A Zn atom (neighbours O at 1.91, 1.91 and 2.08 Å; H at 1.68 Å; nearest metal Ga at 3.12 Å; 1.68 Å from the defect) at interstitial H (charge -1; as H on metal; nearest metals Zn at 1.7 Å, In at 1.9 Å, In at 3.4 Å, Zn at 3.5 Å and Ga at 3.5 Å) in amorphous InGaZnO4 of low density (4.75 g/cm³) was studied in DFT (r2SCAN) (remark: not checked against measurements; a learned potential made the glass; usually not the lowest form at this charge; includes a lasting rearrangement of the glass; without the cell's charged background, about 0.2 eV higher per unit of positive charge; with the core hole its sign may differ), where its initial-state Zn 1s core-level binding energy shift relative to the Zn average in the defect-free film equals -0.35 eV and its initial-state Zn 1s core-level shift (CLS) from the same atom's binding energy in the pristine structure equals -0.42 eV.